First-principles data

Task: estimate the learned potential, on a structure that it relaxed and DFT didn't result for Ni15O16 (10-14) [R-3m, no. 166] (slab: large).
Answer: adsorption energy of COOH by a learned potential, on a structure that it relaxed and DFT didn't -2.44 eV, adsorption energy of HCOO by a learned potential, on a structure that it relaxed and DFT didn't -0.56 eV and adsorption energy of COOH less that of HCOO by a learned potential, on a structure that it relaxed and DFT didn't -1.887 eV